compound, case, theory, remark, shortest distance from the molecule's Cl to an inhibitor's H [Å], height of the precursor's Mo above the undisturbed layer's top heavy atom [Å], net Bader charge of the adsorbed molecule [e]
bare (100) face of TiN, "MoCl5 adsorbed on a full inhibitor layer of pivalic acid (bound by tBuCOOH → C5H9O2* + ½ H2; 3.9 per nm²), surface cell area 1.78 nm²", r2SCAN+rVV10, "the adsorbed precursor is ionized, so this holds only at about one per cell; the reference layer relaxed to a lower form", 2.73, 3.2, -0.72